First-principles data

MgCd3Te4 (space group P-43m), Sb substituting for Te, 1 in 16 by DFT (PBEsol) (remark: doubtful) -> energy of substitution 1.75 eV
(100) N4 Ta1 Ti4 surface (space group No. 87), 13.3 Å thick layer by hybrid DFT (HSE06) -> work function 2.83 eV
plutonium dioxide (space group No. 225), neutral H interstitial defect, 24 atoms per supercell by DFT (r2SCAN) (remark: doubtful: the cells may be in different spin or electronic states, so their differences needn't come from the stated change) -> D(E) averaged from about 0.4 eV below to about 0.4 eV above EF 0.413 states/eV per atom
As6 Mn4 S3 (space group No. 160), P atom occupying an As lattice site (site 2 of 4), 1/12 substitution by SevenNet-l3i5 (machine-learned potential) -> energy of substitution -0.10 eV
Sc2S3 (space group Fddd), (010) surface, 5.1 Å film by DFT (PBEsol) -> surface energy 0.55 J/m²
Mg1 Rh1 Si2 (space group No. 63), neutral N interstitial defect, pure-element reservoirs, 32-atom supercell by r2SCAN+SOC (remark: doubtful: it includes the strain energy of another functional's geometry) -> ΔEf -0.44 eV
Sc6Ir5Pt (space group Cmmm), (010) surface, 6.6 Å film by DFT (r2SCAN) -> D(E) averaged from about 0.2 eV below to about 0.2 eV above EF 0.467 states/eV per atom
ZrVRh6 (space group P4/mmm), neutral Zr vacancy, 32-atom cell by DFT (PBEsol) -> D(E) averaged from about 0.4 eV below to about 0.4 eV above EF 0.915 states/eV per atom
(111) Cr1 Rh3 surface (space group No. 221), 6.5 Å thick layer by r2SCAN+rVV10 -> calculated bandgap 0.00 eV
(001) Ru4 Sc1 Sn6 surface (space group No. 121), 4.9 Å thick layer by DFT (PBEsol) (remark: doubtful) -> D(E) averaged from about 0.2 eV below to about 0.2 eV above EF 1.169 states/eV per atom
Ru4 Ti5 W1 (space group No. 123) by optB88-vdW (remark: doubtful: it includes the strain energy of another functional's geometry) -> formation energy per atom -0.64 eV per atom
(001) Ga1 Nb5 Sn2 surface (space group No. 15), 11.5 Å thick layer by DFT (PBEsol) -> surface energy 2.04 J/m²
(100) Cu4 Pt3 surface (space group No. 12), 5.2 Å thick layer by DFT (r2SCAN) -> work function 4.77 eV
Pd2 S2 Y7 (space group No. 44) by DFT (PBEsol) -> volume per atom 23.5 Å³/atom
(010) C1 Fe1 Ge2 Mn1 Sc2 surface (space group No. 8), 7.3 Å thick layer by hybrid DFT (HSE06) (remark: doubtful) -> work function 4.09 eV
Rh3 Zn1 (space group No. 166), Au atom occupying a Zn lattice site (site 2 of 2), 1/9 substitution by DFT (PBEsol) -> D(E) averaged from about 0.4 eV below to about 0.4 eV above EF 1.222 states/eV per atom
(001) Br6 K2 V1 surface (space group No. 12), 11.8 Å thick layer by vdW-DF2 -> net spin moment 0.11 Bohr magnetons per atom
Y2Ni2Te (space group P-6m2) by DFT (PBEsol) -> volume per atom 21.5 Å³/atom
SrLaCo2O5 (space group P4/mmm) by BEEF-vdW -> net spin moment 0.39 Bohr magnetons per atom
(001) Ag4 Zn3 Zr2 surface (space group No. 69), 13.4 Å thick layer by TASK -> work function 4.05 eV
As2 Ga1 In5 Sb4 (space group No. 6), Sn atom occupying a Sb lattice site (site 4 of 4), 1/8 substitution by DFT (PBEsol) -> D(E) averaged from about 0.4 eV below to about 0.4 eV above EF 0.457 states/eV per atom
(010) Cd1 O3 Zn2 surface (space group No. 9), 10.1 Å thick layer by HISS -> CBM depth below vacuum 3.99 eV
Al16 Ir7 Ti6 (space group No. 225), Zn atom occupying an Al lattice site (13-fold site), 1/16 substitution by DFT-LDA (remark: doubtful: it includes the strain energy of another functional's geometry) -> energy of substitution 1.06 eV
(110) Au1 Cu1 Si1 surface (space group No. 216), 8.1 Å thick layer by hybrid DFT (HSE06) -> calculated bandgap 0.00 eV